Computed values

The reaction Ru(cymene)(chd) → Ru(cymene)* + chd (Ru(cymene)(chd) = (1,3-cyclohexadiene)(p-cymene)ruthenium) on AlN(0001) with a mixed 3:1 NH₂:NH₃ termination, one group on every top Al atom (10 Pa gas pressure, 1.00 nm² cell) was studied in transition-state theory on optB88-vdW//r2SCAN+rVV10 (remark: r2SCAN+rVV10 missed its lab check on sticking probabilities; a lower path may exist; an upper limit; from a constrained structure, not a true saddle; the polar slab has an unscreened field; with estimated vibrations), where its decadic logarithm of the reaction probability per incident molecule at 250 °C equals -22.2.

Within transition-state theory on rev-vdW-DF2//r2SCAN+rVV10, the reaction Hf(NO3)4 → HfN4O12* (with its ring open) at a full inhibitor layer of (dimethylamino)trimethylsilane (bound by SiMe3(NMe2) → SiC5H14N* + ½ H2; 1.9 per nm²), less one molecule per cell, on pristine Ru(0001) (10 Pa gas pressure, 1.57 nm² cell) (remark: not checked against measurements; an upper limit; with estimated vibrations) is found to have a decadic logarithm of the reaction probability per incident molecule at 250 °C of 0.0.

the gas-phase reaction CoCp(CO) + B(OH)(OSiH3)2 → CoH(OB(OSiH3)2)Cp(CO) (second reactant: a molecular model of boron's hydroxyl; surface modeled: silica) was studied in transition-state theory with Eckart tunneling on ωB97M-V//ωB97X-D3(BJ) (remark: not checked against measurements; needs a change of spin, so may be far slower), where its log10 P_rxn (per collision, singlet channel, T = 100 °C, high-pressure limit) equals -20.1, its log10 P_rxn (per collision, singlet channel, T = 200 °C, high-pressure limit) equals -17.5, its log10 P_rxn (per collision, singlet channel, T = 300 °C, high-pressure limit) equals -15.7 and its log10 P_rxn (per collision, singlet channel, T = 400 °C, high-pressure limit) equals -14.4.

the homogeneous gas reaction in which Mo(CO)₅ oxidatively adds SiH₄ to afford MoH(SiH₃)(CO)₅ was studied in transition-state theory with Eckart tunneling on ωB97M-V//ωB97X-D3(BJ) (remark: this method missed its lab check on rates; a far lower saddle may exist; may be far slower at low pressure), where its log₁₀ reaction probability per collision (100 °C, high-pressure limit) equals -6.4, its log₁₀ reaction probability per collision (200 °C, high-pressure limit) equals -5.8, its log₁₀ reaction probability per collision (300 °C, high-pressure limit) equals -5.3 and its log₁₀ reaction probability per collision (400 °C, high-pressure limit) equals -5.0.